DFT results

Ni$_{0.625}$Co$_{0.375}$O in Fm$\bar{3}$m, disordered solid solution / r²SCAN+U / formation energy per atom -1.23 eV/atom
PdSeO3 in P21/m / r²SCAN+rVV10 / formation energy per atom -0.70 eV/atom